DFT results

When a self-trapped hole in K7BaY2B15O30 [R32, rhombohedral] is calculated with r²SCAN, the trapping energy is 1.22 eV, the level above valence band is 2.80 eV, the distortion energy is 1.58 eV and the hopping barrier is 0.60 eV.
Experimentally, BaTiO3 (phase not stated) has an electron affinity of 3.82 eV (conduction band minimum relative to vacuum). We ran r²SCAN on orthorhombic perovskite BTO(010) surface (a half layer of O termination above BaTiO, from the bulk band edges) and found that its electron affinity is 3.5 eV.
We ran r²SCAN on the Sn_Ga–V_O pair in IGZO (InGaZnO4) [P2/m, monoclinic] (compositionally ordered alloy) and found that its transition level above valence band (+3/+1) is 0.09 eV.
We ran r2SCAN+rVV10 on a neutral Cd vacancy in CdZnSe2 [I-42d] (Cd-rich) and found that its formation energy is 3.7 eV.